Simulation summary

Formula; Method; Remark; Result
Pt adsorbed on free-standing monolayer 1T-HfSe₂; HSE06 hybrid DFT; "a hybrid suits the metal reservoir poorly; not checked against measurements"; E^f[D^0] with fcc Pt as the Pt reservoir 0.88 eV
As on Mo's site in free-standing monolayer 2H-MoS2; rev-vdW-DF2; "a lower bound, as the guest's own compounds aren't counted; not checked against measurements"; "neutral-state formation energy at Mo-rich chemical potentials, with solid arsenic as the As source 5.53 eV; neutral-state formation energy at S-rich chemical potentials, with solid arsenic as the As source 2.86 eV"
Pd adsorbed on free-standing monolayer 1T-SnSe₂; rev-vdW-DF2; "the adatom has sunk in, nearly as a split interstitial; not checked against measurements"; E^f[D^0] with fcc Pd as the Pd reservoir 0.27 eV
freestanding monolayer h-BN with Hf substituted at the N site; r2SCAN+rVV10; "the same atoms are lower as another defect; depends on the cell's size; not checked against measurements"; formation energy when neutral (from hcp Hf and N2 gas) 10.82 eV
Si substitutional at the Se site of freestanding single-layer 1T-ZrSe₂; HSE06 hybrid DFT; "depends on the cell's size; a lower bound, as the guest's own compounds aren't counted; not checked against measurements"; "E_form of the neutral defect, Zr-rich, Si reference: diamond-structure bulk 2.03 eV; E_form of the neutral defect, Se-rich, Si reference: diamond-structure bulk 4.38 eV"
F on S's site beside a vacancy of S across the layer in free-standing monolayer 2H-WS2; HSE06 hybrid DFT; "the same atoms are lower as another defect; a lower bound, as the guest's own compounds aren't counted; not checked against measurements"; "neutral defect formation energy (W-rich, F from F₂ gas) 0.22 eV; neutral defect formation energy (S-rich, F from F₂ gas) 2.97 eV"
free-standing puckered SnSe ML with Si at one Sn site; r2SCAN+rVV10; not checked against measurements; formation energy when neutral (from diamond-structure Si and α-Sn) 1.06 eV
Al_P in free-standing monolayer phosphorene; rev-vdW-DF2; not checked against measurements; "formation energy when neutral (from fcc Al and black P) 0.16 eV; E_f^0 with μ_P set by the monolayer and the remaining μ_i by the elemental phases 0.26 eV"